According to rev-vdW-DF2, the reaction SiHCl₃* → SiCl₃* + H* on Ni-terminated δ-Ni₂Si(100) (b < a < c) with 22.9 Ni per nm² preadsorbed (slab cell with a surface area of 1.05 nm²) (remark: the saddle is mainly another motion than the bond's breaking) has a d(Si–H) at the transition state for the bond being cleaved of 1.51 Å, an abs(ν_imag) at the TS, rigid slab of 27 cm⁻¹, a q_Bader(ads) at the TS of -0.04 e and an E_ZPE(TS) − E_ZPE(IS) of -0.03 eV. According to r2SCAN meta-GGA, an O atom (bonded to 2 In, 1 Ga and 1 Zn; 3.34 Å from the defect) at an O vacancy (charge +2; the missing O was bonded to 4 In; nearest metals In at 2.3 Å, In at 2.5 Å, In at 2.6 Å, In at 2.9 Å and In at 3.2 Å) in In-Ga-Zn oxide (amorphous, 3:2:1 metal atomic ratio) (remark: such values missed their lab check; a learned potential made the glass) has a ¹⁷O C_Q of -2.68 MHz and an EFG asymmetry parameter η of 0.78. At the HSE06 hybrid DFT level, Ge_{P} in InP (charge 0, spin 1/2, about C1 symmetry, nucleus: In with 3 P at 2.54 to 2.57 Å and 1 Ge at 2.70 Å, 2.7 Å from the atom with the most spin) (remark: sensitive to the k-mesh; the isotropic part lacks core polarization) shows a ¹¹⁵In HFC tensor principal value closest to zero of -25.2 MHz, an indium-115 hyperfine tensor eigenvalue with the second-largest absolute value of -28.3 MHz and a ¹¹⁵In HFC tensor principal value of greatest magnitude of 179 MHz. According to r2SCAN meta-GGA, Os_{B} in HfB₂ [P6/mmm] has a Bader charge on Os of -1.60 e, a local magnetic moment on Os of 0 μB, a relaxation volume of 19.1 Å³, a minimum Os-B distance of 2.01 Å and a minimum Os-Hf distance of 2.60 Å. According to r²SCAN+rVV10//rev-vdW-DF2, W(CH₃)Br₄* → WBr₄* + CH₃* on W(110) (remark: the same calculation in rev-vdW-DF2 missed its lab check; the saddle has no imaginary mode on a rigid slab; further bonds break past the saddle) has an activation energy from the adsorbed reactant of 0.00 eV. At the harmonic transition-state theory on RPBE//rev-vdW-DF2 level, the reaction Ti(N(CH3)2)3(NH2)(Cp)* → Ti(N(CH3)2)3(Cp)* + NH2* on N/Ti-terminated TiN(100) shows a log10 of the reverse rate coefficient in s⁻¹ per surface site at 300 °C, for unit coverages of the reacting species of 12.8. At the r2SCAN meta-GGA level, interstitial Na at the Si core of the vacancy-type Frank partial dislocation in SiC [P6₃mc] (4H polytype, b = 1/4[0001], u = ⟨11-20⟩, stacking-fault plane (0001), lowest-energy core model found, linear defect density 1 per 12.3 Å) shows a distance between sodium and its closest atom in the bulk, charge +1 of 2.09 Å and a Löwdin partial charge of Na in the bulk for the +1 charge state of 0.82 e. At the r²SCAN ΔSCF on r²SCAN+rVV10 geometries level, an N atom (bonded to H and 2 C, and to Ga of the surface) of intact adsorbed HNMe2 on bare GaAs(110) surface (adsorbed at an areal density of 0.74/nm²) (remark: not checked against measurements) shows a core-level N 1s binding-energy shift relative to N bonded to H and 2 C in gaseous HNMe2 of 0.45 eV, an initial-state part of the N 1s shift (relative to N bonded to H and 2 C in gaseous HNMe2) of 2.94 eV and a final-state (screening) part of the N 1s shift (relative to N bonded to H and 2 C in gaseous HNMe2) of -2.49 eV.